{"compound": "ordered Si0.875Ge0.125", "space_group": "Cm, no. 8", "system": "point defect V_Ge^0, 32-atom cell, Ge-rich", "method": "vdW-DF-C09", "remark": "doubtful: it includes the strain energy of another functional's geometry", "formation energy [eV]": 2.70}
{"compound": "Ni (nickel)", "space_group": "I4/mmm, no. 139", "system": "under +1.5% of biaxial strain in the (001) plane", "method": "r2SCAN", "density of states within about 0.4 eV of the Fermi level [states/eV per atom]": 1.244, "spin polarisation near the Fermi level [%]": -76.39, "largest spin moment on one atom [μB]": 0.784, "experiment": "unstrained Ni (fcc, Fm-3m): ordered moment = 0.6 μB (for Ni, 0 K, neutron diffraction)"}
{"compound": "TiWC2", "space_group": "R-3m", "system": "B substituting for C, 1 in 26", "method": "LDA", "substitution energy [eV]": 0.09}
{"compound": "Al4P2AsSb", "space_group": "R3m", "system": "(11-20) surface, 4.0 Å film", "method": "PBEsol", "surface energy [J/m2]": 0.62}